First-principles data

Crystal; Space group; Case; Method; Remark; Substitution energy E_sub [eV]
Al4AsGa4Sb7; Cm; tin substitutional on aluminum (site 4 of 4), 1/12 substitution; DFT-PBEsol; doubtful; 0.77
ordered Cd0.125Zn0.875S; Pm; mercury substitutional on zinc (site 4 of 7), 1/14 substitution; DFT (LDA); doubtful: it includes the strain energy of another functional's geometry; 1.17
SiO2; C2/c; Te substituting for Si (site 1 of 2), 1 in 12; r2SCAN+D3(BJ); -; 7.37
V3S4; P63/m; W substituting for V, 1 in 12; DFT (r2SCAN); -; 1.27
β′-MoO3; -; germanium substitutional on molybdenum (site 2 of 2), 1/8 substitution; hybrid DFT (HSE06); doubtful: it includes the strain energy of another functional's geometry; 5.73
AuBe12; I4/mmm; cadmium substitutional on gold, 1/4 substitution; DFT (r2SCAN); -; 1.33
In2Ga3Al3P8; Pm; Cd substituting for In (site 1 of 2), 1 in 4; r2SCAN+SOC; doubtful: it includes the strain energy of another functional's geometry; 1.19
SrLa2S2F4; I4/mmm; Hf substituting for La, 1 in 10; r2SCAN+rVV10; -; 3.59